DFT results

| formula | system | functional | remark | result |
|---|---|---|---|---|
| free-standing HfO₂ slab (parent phase: monoclinic P21/c, orientation: (1̄11), cation layers: 5) | HF coverage of 1 per 44 Å² on each side | r²SCAN+rVV10 | not checked against measurements; sensitive to the arrangement of H | effective coordination number in cation layer 1 (counted from the face with the higher vacuum level) 6.2; effective coordination number in cation layer 2 (counted from the face with the higher vacuum level) 6.8; effective coordination number in cation layer 3 (counted from the face with the higher vacuum level) 6.7; effective coordination number in cation layer 4 (counted from the face with the higher vacuum level) 6.8; effective coordination number in cation layer 5 (counted from the face with the higher vacuum level) 6.2 |
| free-standing Hf₀.₅Zr₀.₅O₂ slab (parent phase: monoclinic P21/c, orientation: (010), cation layers: 6) | Hf and Zr alternating plane by plane, 2 surface O swapped one-for-one for NH on each side of a cell of area 27 Å² | r²SCAN+rVV10 | not checked against measurements | effective coordination number in cation layer 1 (counted from the surface, mean of both faces) 5.55; effective coordination number in cation layer 2 (counted from the surface, mean of both faces) 6.65; effective coordination number in cation layer 3 (counted from the surface, mean of both faces) 6.7 |